{"compound": "AlNaSiS₄", "space_group": "I-4, #82", "method": "r2SCAN", "mass per unit volume [g/cm³]": 2.16}